Q: What does Stillinger-Weber (force field) give for Cd$_4$Zn$_3$S$_5$Te$_2$ (space group R3m) (biaxial ε$_∥$ = -1%, (0001) plane)?
A: The minimum optical phonon frequency ω$_{min}$ at the Γ point (imaginary modes negative) is 29.49 cm-1.

Q: What does r²SCAN give for FrLiHgS$_2$ (space group I-4m2)?
A: The minimum optical phonon frequency ω$_{min}$ at the Γ point (imaginary modes negative) is 39.27 cm-1, the relative permittivity ε$_r$ (electronic contribution, averaged over directions) is 5.164 and the long-wavelength index of refraction (isotropic average) is 2.272.

Task: estimate the PBEsol result for TiIrRhPb (space group I-4m2).
Answer: minimum optical phonon frequency ω$_{min}$ at the Γ point (imaginary modes negative) 113.2 cm-1

Q: What does HSE06 give for InRu$_2$Al$_3$ (space group P4/mmm)?
A: The minimum optical phonon frequency ω$_{min}$ at the Γ point (imaginary modes negative) is 79.65 cm-1.